DFT results

* bixbyite In2O3 [Ia-3], vacancy of O, charge +2, atom: O with 4 In at 2.13 to 2.33 Å, 2.6 Å from the defect: r2SCAN Bader charge of O (ground state) -1.26 e, change in the Bader charge of O (from the perfect crystal) 0.03 e
* superlattice built from repeated rutile TiO<sub>2</sub>/ZrO<sub>2</sub> (101) bilayers, stress-free stack of alternating 2- and 1-cation-plane slabs, P21/c, ideal rutile coordinate system, evaluated for one domain at 0 K and constant strain: LDA (remark: the same calculation in r2SCAN+rVV10 missed its lab check; the rutile cell can't hold a distortion that may lower it; undoped rutile TiO2 comes out much too soft) permittivity between fields of ±1 MV/cm (normal to the layers) 94.9, polarization induced by 1 MV/cm (normal to the layers) 8.31 μC/cm², energy density stored at 1 MV/cm (normal to the layers) 4.12 J/cm³
* bare Mo(110) versus amorphous SiO2 with 4.1 OH per nm², initial uptake of tricarbonyl(trimethylenemethane)ruthenium with no inhibitor, precursor at 10 Pa: transition-state theory on optB88-vdW//r2SCAN+rVV10 (no better than guessing on published processes) (remark: r2SCAN+rVV10 missed its lab check on sticking probabilities; first steps on ideal surfaces, not a film's selectivity; one patch of a glass that a learned potential made; the reference surface relaxed to a lower form; the slab has a lower form; this approach missed its lab check on selectivity; uptake on Mo(110) may be too high) log10 of the uptake rate on Mo(110) over that on SiO2 (150 °C) 4.6
* AlScAg<sub>2</sub> [Fm-3m], after r2SCAN structural relaxation: PBEsol + Boltzmann transport with a constant mean free path (remark: the same calculation in r2SCAN missed its lab check) apparent carrier density from the size of the mean Hall coefficient at 295 K 2.19 ×10²² cm⁻³, Hall mobility at 295 K per nm of mean free path 2.08 cm²/(V s)
* a rearranged form of bare monoclinic HfO2(001), after adsorbing 0.9 HCl per nm², 1.05 nm² cell: r2SCAN+rVV10 (remark: from a provisional projection) mean H-O ICOHP (added H bonded to 1 O) -9.25 eV, mean H-O bond order ICOBI (added H bonded to 1 O) 0.79
* amorphous In-Ga-Zn-O (In:Ga:Zn = 2:1:1), In atom (neighbours O at 2.10, 2.24, 2.26, 2.27, 2.31 and 2.35 Å; nearest metal Ga at 3.10 Å; 4.53 Å from the defect) at an O vacancy (charge +1; the missing O was bonded to 2 In and 1 Ga; nearest metals In at 2.0 Å, In at 2.1 Å, Ga at 2.8 Å, Zn at 3.7 Å and Ga at 3.8 Å): HSE06 on r2SCAN geometries (remark: not checked against measurements; a learned potential made the glass; this method's Ga and In couplings were 30 to 70% too small in two measured radicals; the isotropic part lacks core polarization; this form is never the stable one in HSE06) isotropic ¹¹⁵In hyperfine coupling 31.0 MHz, principal ¹¹⁵In hyperfine value (smallest in size) 30.5 MHz, principal ¹¹⁵In hyperfine value (middle in size) 30.7 MHz, principal ¹¹⁵In hyperfine value (largest in size) 31.8 MHz
* hydroxylated α-Al<sub>2</sub>O<sub>3</sub>(0001) (15.3 bridging OH/nm²), Cl atom (bonded to Ge; accepting 2 H bonds from O; one of 2 alike) of intact adsorbed GeCl2, θ = 0.73 nm⁻²: PBEsol ΔSCF on r2SCAN+rVV10 geometries (remark: not checked against measurements) core-level Cl 2p3/2 binding-energy shift (relative to Cl bonded to Ge in gaseous GeCl2) -2.86 eV
* Hf-O bond breaking by HCl(aq) in HfO<sub>2</sub> modeled as a Hf(OH)<sub>3</sub>-OHf(OH)<sub>3</sub> cluster, pathway with the new ligand coordinating to the metal first, 3 additional explicit waters, preformed etchant complex at 1 mol/L: LC-ωPBE-D3(BJ)/SMD//B3LYP-D4 (remark: this method missed its lab check; the metal has fewer neighbors than in many solids, so may react far more easily than its film; the metal may hold too few waters; ωB97M-V's barriers on metals are below measured ones; forms with a further bridge, which can be much lower, were left out) Gibbs energy barrier at 25 °C (largest rise from the reactants or any minimum reached first) 57.2 kJ/mol, log10 of the Eyring rate per bond in s⁻¹ (25 °C, 1 mol/L of preassociated etchant) 2.8
* Ru [P6<sub>3</sub>/mmc], solute Al on the (0001) surface, stepped (01-19), unreconstructed, step type: A (close-packed, square microfacet), step sequence: alternating A/B, avg. terrace width: 10.5 Å, Al line density: 1 per 8.1 Å of step, reference state: Al occupying a top-layer Ru lattice site at the terrace center: RPBE on rescaled PBEsol geometries (remark: not checked against measurements) site energy (in place of a step-edge Ru atom) -0.07 eV, site energy (in place of a top-layer Ru atom at the step's foot) 0.32 eV, site energy (attached to the step as an adatom, with the extra Ru atom at the bulk's energy) 0.12 eV, site energy (as an adatom on the terrace, with the extra Ru atom at the bulk's energy) 1.21 eV
* polar orthorhombic (Pca21) HfO2 with Zr on 25% of the cation sites, with the dopants filling adjacent cation planes in turn, normal to the polar phase's b axis, stress-free, Hf24Zr8O64 cell, uniform polarization reversal with the polar and spacer layers swapping roles: HSE06 on r2SCAN+rVV10 geometries (remark: not checked against measurements; may be too low, as this method's own top may lie elsewhere; another path to the same state is lower) switching barrier 49.6 meV per formula unit
* gas-phase dissociative electron attachment e⁻ + tBuOH → (CH3)2COH⁻ + CH3, parent molecule: tert-butanol: r2SCAN-D4//ωB97X-D3(BJ) (remark: not checked against measurements) thermochemical threshold energy at 0 K 3.38 eV
* 2×1-reconstructed silicon (001) surface passivated with hydrogen, reaction SiH3CH3(g) + H* → SiH2CH3* + H2(g) (exchange with a surface group; the two bonds swap partners) at a surface Ge atom next to Si, simulation box cross-sectional area: 2.36 nm2: HSE06-D3(BJ)//r2SCAN+rVV10 with a ωB97M-V cluster correction (remark: not checked against measurements; a state may be no true minimum) reaction energy (from the separated reactants to the adsorbed products, before desorption) -0.34 eV, desorption energy of the gaseous product 0.03 eV
* iridium interstitial in amorphous Pd<sub>80</sub>Si<sub>20</sub>, largest-void insertion with ionic relaxation, mean of the per-site values: r2SCAN (remark: this method missed its lab check; a learned potential made the glass; some hops end in hardly any well; single hops understate the barrier to diffusion) barrier of the easiest single hop 1.08 eV
* gas-phase dissociative ionization e⁻ + ZrCpBr3 → ZrBr3 + Cp⁺ + 2 e⁻: B2GP-PLYP-D3(BJ)//ωB97X-D3(BJ) (remark: not checked against measurements) thermochemical threshold energy at 0 K 12.68 eV
* N-for-O substitution in amorphous In-Zn oxide with 2 In to every 1 Zn: HISS (remark: a learned potential made the glass; not checked against measurements, and a related check on crystals missed; a single hole may be bound too weakly) standard deviation over sites of the transition level (+1/0) 0.53 eV, standard deviation over sites of the transition level (0/-1) 0.33 eV, standard deviation over sites of the transition level above valence band (+1/0) 0.51 eV, standard deviation over sites of the transition level above valence band (0/-1) 0.33 eV
* Si(CF<sub>3</sub>)F<sub>2</sub>⁻(g) → Si(CF<sub>3</sub>)F⁻(g) + F(g): ωB97M-V//ωB97X-D3(BJ) (remark: not checked against measurements) dissociation energy at 0 K 6.38 eV
* the gas-phase reaction WF6 + B(OH)(OSiH3)2 → W(OB(OSiH3)2)F5 + HF, second reactant: a molecular model of boron's hydroxyl; surface modeled: silica: PW6B95-D3(BJ)//ωB97X-D3(BJ) (remark: not checked against measurements) activation enthalpy at 298 K (from separated reactants, singlet path) 77.3 kJ/mol
* beta-Si<sub>3</sub>N<sub>4</sub> (0001) with 6.0 OH and 6.0 NH groups per nm², bis(acetylacetonato)dioxomolybdenum adsorbed, 1.50 nm² of surface per supercell: r2SCAN+rVV10 (remark: the slab has a lower form) change in the cell's dipole moment on adsorption (positive if its positive end points outward) 1.22 e Å, zero-point correction to the adsorption energy 0.01 eV, harmonic entropy of adsorption (250 °C, 1 bar) -223 J/(mol K)
* CCN(ads) → CN(ads) + C(ads) on mixed-terminated (Al/Co) CoAl(110): r2SCAN+rVV10//rev-vdW-DF2 (remark: not checked against measurements; the slab's lower magnetic state isn't used) reaction energy (each species adsorbed separately) -0.84 eV
* the gas-phase dissociative ionization e⁻ + FeI2(CO)2 → FeI2(CO) + CO⁺ + 2 e⁻: ωB97M-V//ωB97X-D3(BJ) (remark: not checked against measurements; a ground state's spin is unsure) thermochemical threshold energy at 0 K 14.75 eV
* zincblende AlP, zinc at the aluminum position (Zn<sub>Al</sub>), q = -1: r2SCAN displacement of Zn from the lattice site 0.00 Å
* ZnS [F-43m], coherent twin boundary on (111), rotation twin: LDA on r2SCAN geometries step in an electron's potential energy across the fault (going towards the cation face) 0.002 eV
* Zr4Al3 [P6/mmm]: HSE06 (remark: not checked against measurements) Fermi surface area summed over both spins 15.8 Å⁻², mean Fermi velocity 6.61 ×10⁵ m/s, density of states at the Fermi level 0.323 states/(eV atom)
* Mn in place of one Mo atom 0.7 Å below the stepped Mo(321) surface: rev-vdW-DF2 height of Mn above the clean surface's top atoms -0.83 Å, displacement of Mn from the lattice site 0.08 Å, distance from Mn to the nearest Mo 2.54 Å, Bader charge of Mn 0.04 e, change in the slab's magnetic moment 2.3 μB, largest displacement of a host atom 0.05 Å